Simulation summary

formula; system; method; remark; shortest pseudocubic lattice parameter [Å]; intermediate edge length of the pseudocubic cell [Å]; max(apc, bpc, cpc) [Å]
ZrO2, tetragonal, S.G. P42/nmc, 6.25% of cation sites occupied by Ge; on a (111) polar-phase template at +3% epitaxial strain, in its own energetically favored orientation, one Zr30Ge2O64 quasirandom configuration; DFT-PBEsol; "not checked against measurements; the tetragonal cell is distorted, and is tetragonal only on average"; 5.093; 5.136; 5.251
antipolar orthorhombic (Pbca) HfO2 with Ce on 6.25% of the cation sites; clamped to the polar phase's (001) plane at -3% biaxial strain, in its own lowest orientation, one quasi-random Hf30Ce2O64 cell; DFT (r2SCAN); not checked against measurements; 4.906; 5.110; 5.296